Simulation summary

[PET-OMAD-S (machine-learned potential)] TiNiSi4 (titanium nickel silicide) (space group R-3m, #166): B0 = 137 GPa
[WC] ordered V3Al0.5Ga0.5 (space group Pm-3, #200), on the lattice of V6AlSn: electronic DOS in a window of about ±0.2 eV centered on the Fermi energy = 1.659 states/eV per atom, spin polarisation of the electronic states near the Fermi level = -11.02 %, max. atomic spin moment ms = 0.442 μB